{"compound": "potassium sodium gallium arsenide (K₂NaGaAs₂)", "space_group": "Ibam, No. 72", "method": "HSE06 + spin-orbit coupling", "intrinsic a-axis thermopower at 900 K [μV/K]": -623, "Seebeck coefficient along b at zero doping and T = 900 K [μV/K]": -964, "intrinsic Seebeck coefficient along the c axis at 900 K [μV/K]": -854}
{"compound": "B2 RuSi", "method": "HSE06 + spin-orbit coupling", "intrinsic Seebeck coefficient at 300 K [μV/K]": -9, "intrinsic Seebeck coefficient at 600 K [μV/K]": -14, "intrinsic Seebeck coefficient at 900 K [μV/K]": -14}
{"compound": "lithium germanide (Li₇Ge₂)", "space_group": "Cmmm, No. 65", "method": "HSE06 + spin-orbit coupling", "intrinsic Seebeck coefficient at 300 K [μV/K]": -3, "intrinsic Seebeck coefficient at 600 K [μV/K]": -6, "intrinsic Seebeck coefficient at 900 K [μV/K]": -8}
{"compound": "CdGeN₂", "space_group": "I-42d, No. 122", "method": "r2SCAN + spin-orbit coupling", "remark": "The undoped crystal's own electrons and holes change the coefficient by 10 μV/K or more up to 10¹⁸ per cm³ at 900 K, and the second set's often at heavier doping and lower temperature too. Those values hang on the gap, and on giving electrons and holes the same relaxation time. r2SCAN usually makes a gap too narrow. HSE06 gives these bands a gap of 2.03 eV", "intrinsic Seebeck coefficient at 900 K [μV/K]": -535}
{"compound": "potassium strontium uranium oxide (K₄SrU₃O₁₂)", "space_group": "Im-3m, No. 229", "method": "r2SCAN + spin-orbit coupling", "intrinsic Seebeck coefficient at 900 K [μV/K]": 983}
{"compound": "Ag6SiO4(SeO4)", "space_group": "I41/amd", "method": "HSE06 + spin-orbit coupling", "intrinsic Seebeck coefficient at 600 K [μV/K]": -313, "intrinsic Seebeck coefficient at 900 K [μV/K]": -271}
{"compound": "Bi₃SbTe₆", "space_group": "R-3m, No. 166", "method": "r2SCAN + spin-orbit coupling", "remark": "The undoped crystal's own electrons and holes change the coefficient by 10 μV/K or more up to 10¹⁹ per cm³ at 300 K, up to 10²⁰ at 600 K and up to 10²⁰ at 900 K, and the second set's often at heavier doping and lower temperature too. Those values hang on the gap, and on giving electrons and holes the same relaxation time. r2SCAN usually makes a gap too narrow. HSE06 gives these bands a gap of 0.12 eV", "intrinsic a-axis thermopower at 300 K [μV/K]": 48, "intrinsic a-axis thermopower at 600 K [μV/K]": 6, "intrinsic a-axis thermopower at 900 K [μV/K]": -11, "intrinsic Seebeck coefficient along the c axis at 300 K [μV/K]": 265, "intrinsic Seebeck coefficient along the c axis at 600 K [μV/K]": 206, "intrinsic Seebeck coefficient along the c axis at 900 K [μV/K]": 160}
{"compound": "lithium lanthanum germanide (LiLaGe₂)", "space_group": "Pnma, No. 62", "method": "r2SCAN + spin-orbit coupling", "remark": "The undoped crystal's own electrons and holes change the coefficient by 10 μV/K or more up to 10²¹ per cm³ at 300 K, up to 10²¹ at 600 K and up to 10²¹ at 900 K, and the second set's often at heavier doping and lower temperature too. Those values, of which some even have their sign reversed, hang on the overlap, and on giving electrons and holes the same relaxation time. r2SCAN can close a real gap. HSE06 gives these bands no gap", "intrinsic Seebeck coefficient along the c axis at 300 K [μV/K]": 6, "intrinsic Seebeck coefficient along the c axis at 600 K [μV/K]": 8, "intrinsic Seebeck coefficient along the c axis at 900 K [μV/K]": 0}
{"compound": "lead hafnium sulfide (PbHfS₃)", "space_group": "Pnma, No. 62", "method": "r2SCAN + spin-orbit coupling", "intrinsic a-axis thermopower at 900 K [μV/K]": -319, "Seebeck coefficient along b at zero doping and T = 900 K [μV/K]": -335, "intrinsic Seebeck coefficient along the c axis at 900 K [μV/K]": 660}
{"compound": "Sc₄GeTe₄", "space_group": "C2/m, No. 12", "method": "r2SCAN + spin-orbit coupling", "remark": "The undoped crystal's own electrons and holes change the coefficient by 10 μV/K or more up to 10²⁰ per cm³ at 300 K, up to 10²⁰ at 600 K and up to 10²⁰ at 900 K, and the second set's often at heavier doping and lower temperature too. Those values, of which some even have their sign reversed, hang on the overlap, and on giving electrons and holes the same relaxation time. r2SCAN can close a real gap. HSE06 gives these bands no gap", "intrinsic thermopower along the most conductive direction at 300 K [μV/K]": -19, "intrinsic thermopower along the most conductive direction at 600 K [μV/K]": -42, "intrinsic thermopower along the most conductive direction at 900 K [μV/K]": -47, "intrinsic Seebeck coefficient along the second most conductive axis at 300 K [μV/K]": -28, "intrinsic Seebeck coefficient along the second most conductive axis at 600 K [μV/K]": -31, "intrinsic Seebeck coefficient along the second most conductive axis at 900 K [μV/K]": -35}
{"compound": "Ba2Sn", "space_group": "Pnma", "method": "r2SCAN + spin-orbit coupling", "remark": "The undoped crystal's own electrons and holes change the coefficient by 10 μV/K or more up to 10¹⁹ per cm³ at 600 K and up to 10²⁰ at 900 K, and the second set's often at heavier doping and lower temperature too. Those values, of which some even have their sign reversed, hang on the gap, and on giving electrons and holes the same relaxation time. r2SCAN usually makes a gap too narrow. HSE06 gives these bands a gap of 0.38 eV", "intrinsic Seebeck coefficient at 300 K [μV/K]": -27, "intrinsic Seebeck coefficient at 600 K [μV/K]": -39, "intrinsic Seebeck coefficient at 900 K [μV/K]": -75}
{"compound": "potassium platinum carbide (K₂PtC₂)", "space_group": "P-3m1, No. 164", "method": "HSE06 + spin-orbit coupling", "intrinsic Seebeck coefficient at 900 K [μV/K]": -94}
{"compound": "B1 LaAs", "method": "r2SCAN + spin-orbit coupling", "remark": "The undoped crystal's own electrons and holes change the coefficient by 10 μV/K or more up to 10¹⁹ per cm³ at 300 K, up to 10²⁰ at 600 K and up to 10²⁰ at 900 K, and the second set's often at heavier doping and lower temperature too. Those values, of which some even have their sign reversed, hang on the overlap, and on giving electrons and holes the same relaxation time. r2SCAN can close a real gap. HSE06 gives these bands no gap", "intrinsic Seebeck coefficient at 300 K [μV/K]": -60, "intrinsic Seebeck coefficient at 600 K [μV/K]": -58, "intrinsic Seebeck coefficient at 900 K [μV/K]": -43}
{"compound": "cobaltite (CoAsS)", "method": "r2SCAN + spin-orbit coupling", "remark": "The undoped crystal's own electrons and holes change the coefficient by 10 μV/K or more up to 10¹⁸ per cm³ at 900 K, and the second set's often at heavier doping and lower temperature too. Those values hang on the gap, and on giving electrons and holes the same relaxation time. r2SCAN usually makes a gap too narrow. HSE06 gives these bands a gap of 1.73 eV", "intrinsic a-axis thermopower at 600 K [μV/K]": 468, "intrinsic a-axis thermopower at 900 K [μV/K]": 175, "Seebeck coefficient along b at zero doping and T = 600 K [μV/K]": 394, "Seebeck coefficient along b at zero doping and T = 900 K [μV/K]": 116, "intrinsic Seebeck coefficient along the c axis at 600 K [μV/K]": 395, "intrinsic Seebeck coefficient along the c axis at 900 K [μV/K]": 102}
{"compound": "AgCuIn₂Te₂Se₂", "space_group": "C2, No. 5", "method": "r2SCAN + spin-orbit coupling", "remark": "The undoped crystal's own electrons and holes change the coefficient by 10 μV/K or more up to 10¹⁸ per cm³ at 300 K, up to 10¹⁹ at 600 K and up to 10²⁰ at 900 K, and the second set's often at heavier doping and lower temperature too. Those values, of which some even have their sign reversed, hang on the gap, and on giving electrons and holes the same relaxation time. r2SCAN usually makes a gap too narrow. HSE06 gives these bands a gap of 0.65 eV", "intrinsic thermopower along the most conductive direction at 300 K [μV/K]": -185, "intrinsic thermopower along the most conductive direction at 600 K [μV/K]": -114, "intrinsic thermopower along the most conductive direction at 900 K [μV/K]": -93, "intrinsic Seebeck coefficient along the second most conductive axis at 300 K [μV/K]": -212, "intrinsic Seebeck coefficient along the second most conductive axis at 600 K [μV/K]": -123, "intrinsic Seebeck coefficient along the second most conductive axis at 900 K [μV/K]": -97}
{"compound": "sodium gallium germanide (Na₅GaGe₂)", "space_group": "P2₁/m, No. 11", "method": "r2SCAN + spin-orbit coupling", "remark": "The undoped crystal's own electrons and holes change the coefficient by 10 μV/K or more up to 10¹⁹ per cm³ at 600 K and up to 10²⁰ at 900 K, and the second set's often at heavier doping and lower temperature too. Those values, of which some even have their sign reversed, hang on the gap, and on giving electrons and holes the same relaxation time. r2SCAN usually makes a gap too narrow. HSE06 gives these bands a gap of 0.38 eV", "intrinsic Seebeck coefficient at 300 K [μV/K]": -501, "intrinsic Seebeck coefficient at 600 K [μV/K]": -273, "intrinsic Seebeck coefficient at 900 K [μV/K]": -202}